Simulation summary

Crystal	Symmetry	Method	Remark	Formation energy [eV per atom]
LaZr2Si	Cmcm	HSE06	doubtful: it includes the strain energy of another functional's geometry	-0.47